## Bi₂RuTiO₆ (C2/m, #12), at 8 GPa
r2SCAN results
electronic DOS in a window of about ±0.2 eV centered on the Fermi energy: 0.300 states/eV per atom

## Cu₃Pb (Pmmn, #59)
MS-B86bl results
electronic DOS in a window of about ±0.2 eV centered on the Fermi energy: 0.294 states/eV per atom

## USi₂ (P6/mmm, #191)
HSE06 results
remark: doubtful: it relaxed to a cell whose proportions differ from the given one's by over 8%
electronic DOS in a window of about ±0.2 eV centered on the Fermi energy: 0.459 states/eV per atom
average vF: 5.041 10⁵ m/s

## TaVW6 (Cmmm)
LDA results
remark: doubtful
electronic DOS in a window of about ±0.2 eV centered on the Fermi energy: 0.350 states/eV per atom

## MoOs₃ (Pmmn, #59)
PBEsol results
electronic DOS in a window of about ±0.2 eV centered on the Fermi energy: 0.769 states/eV per atom
G_Hill: 233.5 GPa
Young's modulus E in the Hill approximation: 583.8 GPa
Poisson's ratio (Voigt–Reuss–Hill average): 0.250
longitudinal wave velocity of the polycrystalline aggregate: 5.998 km s⁻¹
polycrystalline shear wave velocity: 3.464 km s⁻¹

## Li2Ni3As (R-3m)
PBEsol results
electronic DOS in a window of about ±0.2 eV centered on the Fermi energy: 0.524 states/eV per atom

## LaCu₆As₂ (P4/mmm, #123), on the lattice of SrCu6As2
PBEsol results
electronic DOS in a window of about ±0.2 eV centered on the Fermi energy: 0.355 states/eV per atom

## Ni2Te (Cmcm)
HSE06 results
electronic DOS in a window of about ±0.2 eV centered on the Fermi energy: 0.547 states/eV per atom

## ZrAgGe₂ (P4/nmm, #129), on the lattice of ZrCuGe2
MS-B86bl results
remark: doubtful
electronic DOS in a window of about ±0.2 eV centered on the Fermi energy: 0.401 states/eV per atom

## Ba₃GaAlSn₂ (Imm2, #44)
vdW-DF-cx results
electronic DOS in a window of about ±0.2 eV centered on the Fermi energy: 0.366 states/eV per atom

## RuPtAg2Al4 (P4mm)
r2SCAN results
electronic DOS in a window of about ±0.2 eV centered on the Fermi energy: 0.190 states/eV per atom

## RuS₂ (P6₃/mmc, #194)
r2SCAN+D3(BJ) results
electronic DOS in a window of about ±0.2 eV centered on the Fermi energy: 0.803 states/eV per atom
G_Hill: 25.41 GPa
Young's modulus E in the Hill approximation: 66.63 GPa
total energy with respect to the pyrite-type structure: 533.5 meV/atom
Poisson's ratio (Voigt–Reuss–Hill average): 0.311